According to DFT-PBEsol, Cu3TeSe (Pmm2, no. 25) ((3+3) SL) has a density of 7.561 g/cm³, a mean distance to the nearest neighbour of 2.482 Å, a lattice constant a of 3.907 Å, a lattice constant b of 11.67 Å, a lattice constant c of 5.739 Å and a mean distance from Te to its 5 nearest neighbours of 2.657 Å.
According to DFT-r2SCAN, ordered RhSi0.5Ge0.5 (Pmc21, no. 26) ((1+1) SL) has a formation energy of -0.7 eV per atom.